Formula; Symmetry; System; Method; Remark; Result
trigonal PbGeSi; P3m1, No. 156; lattice fixed to that of SnGeSi; DFT-PBEsol; -; DOS near E_F (about ±0.4 eV) 0.186 states/eV per atom
trigonal W₂AlN₃; P3m1, No. 156; -; r2SCAN+D3(BJ)+SOC; -; DOS near E_F (about ±0.4 eV) 0.522 states/eV per atom
cubic zirconium monosilicide; Pm-3m, No. 221; -; DFT-PBEsol; -; "DOS near E_F (about ±0.4 eV) 1.226 states/eV per atom; structural energy difference relative to the Cmmm form 214.1 meV/atom"
NbMo3S8; Pmm2; -; GFN1-xTB (tight binding); doubtful: it relaxed to a cell whose proportions differ from the given one's by over 8%; DOS near E_F (about ±0.4 eV) 0.314 states/eV per atom
trigonal Cu₉In₂Sn; P-3m1, No. 164; -; WC; -; DOS near E_F (about ±0.4 eV) 0.276 states/eV per atom
trigonal NbW₂C₃; P3m1, No. 156; P3m1-ordered, unlike-pair fraction 17%; WC; -; DOS near E_F (about ±0.4 eV) 0.525 states/eV per atom
Hf3Zr3SiC2N3; Cm; -0.8% biaxial strain in the (001) plane; DFT (LDA); -; DOS near E_F (about ±0.4 eV) 0.280 states/eV per atom
SnSi2CGe2; P3m1; -3% uniaxial strain along [0001]; WC; doubtful; DOS near E_F (about ±0.4 eV) 0.118 states/eV per atom
Nb2W2S5TeSe2; Pm; +3.38% shear strain between [010] and [100]; r2SCAN+D3(BJ); -; "DOS near E_F (about ±0.4 eV) 0.315 states/eV per atom; strain energy 4.880 meV/atom; σ_shear 2.205 GPa"
orthorhombic NbW₃S₈; Pmm2, No. 25; [100]–[001] shear strain: +0.75%; DFT (LDA); -; DOS near E_F (about ±0.4 eV) 0.230 states/eV per atom
La3MnBr3; Pm-3m; spins ferromagnetic; DFT-PBEsol; -; "DOS near E_F (about ±0.4 eV) 0.926 states/eV per atom; spin polarization ratio near the Fermi energy -6.24 %; largest local magnetic moment (spin contribution) 2.411 μB"
orthorhombic Ba₂CuCrF₈; Fmmm, No. 69; +1.5% (100) biaxial strain, out-of-plane dimension fixed; DFT-PBE; doubtful; "DOS near E_F (about ±0.4 eV) 0.388 states/eV per atom; spin polarization ratio near the Fermi energy 43.20 %"
orthorhombic Sn₂GeSiS₈; Pmmm, No. 47; -; PBE+D3(BJ); -; DOS near E_F (about ±0.4 eV) 0.155 states/eV per atom
orthorhombic Mo₂GeSi₃; Aem2, No. 39; -; SCAN; -; DOS near E_F (about ±0.4 eV) 0.101 states/eV per atom
TaNbN2; P321; -; DFT-PBE; -; DOS near E_F (about ±0.4 eV) 0.117 states/eV per atom
Re2MoO9; P4/mmm; -; DFT-PBEsol; -; DOS near E_F (about ±0.4 eV) 0.163 states/eV per atom
trigonal GeSi₇C₇Sn; P3m1, No. 156; +0.5% axial strain in the [0001] direction; GFN1-xTB (tight binding); -; "DOS near E_F (about ±0.4 eV) 0.057 states/eV per atom; strain energy 0.338 meV/atom; uniaxial stress (+ tensile, − compressive) 1.568 GPa"
PtPb2; P31m; -; DFT (LDA); -; DOS near E_F (about ±0.4 eV) 0.515 states/eV per atom
thiospinel CuIr₂S₄; -; ε_biax = -4.5% in the (001) plane; DFT-PBEsol; doubtful; DOS near E_F (about ±0.4 eV) 0.479 states/eV per atom
trigonal CoAgCuPd; P3m1, No. 156; +2.4% (0001) biaxial strain, out-of-plane dimension fixed; DFT-PBE; -; "DOS near E_F (about ±0.4 eV) 0.810 states/eV per atom; spin polarization ratio near the Fermi energy -60.40 %; largest local magnetic moment (spin contribution) 1.872 μB"
NbMoN2; P-3m1; P-3m1 order with 62% unlike pairs; DFT-PBEsol; -; DOS near E_F (about ±0.4 eV) 0.429 states/eV per atom
monoclinic PVSe₂Te₂; P2/m, No. 10; -; PBE+D3(BJ); -; "DOS near E_F (about ±0.4 eV) 0.418 states/eV per atom; largest local magnetic moment (spin contribution) 1.102 μB"
tetragonal VNbO₄; I-4m2, No. 119; non-spin-polarized; DFT-PBEsol; -; DOS near E_F (about ±0.4 eV) 0.459 states/eV per atom
monoclinic Nb₃AsP₂; Cm, No. 8; +2% (010) biaxial strain, out-of-plane dimension fixed; DFT-r2SCAN; doubtful: the average over energy may be far from the value at the Fermi level itself, and can even change the other way; DOS near E_F (about ±0.4 eV) 0.278 states/eV per atom
Zn8SnSiGe2; I4/mmm; -; DFT (LDA); -; "DOS near E_F (about ±0.4 eV) 0.223 states/eV per atom; C11 95.99 GPa; C12 61.69 GPa; C13 77.15 GPa; C33 76.77 GPa; C44 33.53 GPa"
orthorhombic Ta₂W₃MoN₆; Amm2, No. 38; +4.5% axial strain in the [010] direction; TPSS; -; "DOS near E_F (about ±0.4 eV) 0.489 states/eV per atom; strain energy 33.24 meV/atom; uniaxial stress (+ tensile, − compressive) 21.84 GPa"
rhombohedral lanthanum monoxide; R3m, No. 160; lattice fixed to that of GdO; DFT-PBE; doubtful; DOS near E_F (about ±0.4 eV) 1.334 states/eV per atom
monoclinic Hf₂Zr₄C₃N₃; C2/m, No. 12; ε_biax = +1.2% in the (100) plane; DFT-PBE; -; "DOS near E_F (about ±0.4 eV) 0.254 states/eV per atom; strain energy 5.695 meV/atom; direction-averaged in-plane stress σ_ip (positive for tension) 6.101 GPa"
orthorhombic TiFe₆Si₆; Cmmm, No. 65; -; DFT-PBEsol; -; "DOS near E_F (about ±0.4 eV) 1.196 states/eV per atom; largest local magnetic moment (spin contribution) 1.195 μB"
In5GaN3As3; Cm; -; DFT-PBEsol; -; DOS near E_F (about ±0.4 eV) 0.075 states/eV per atom
SiSe2; Pa-3; -; WC; -; DOS near E_F (about ±0.4 eV) 0.417 states/eV per atom
WMo3SeTe7; Pm; +2.4% biaxial strain in the (001) plane; r2SCAN+rVV10; -; DOS near E_F (about ±0.4 eV) 0.342 states/eV per atom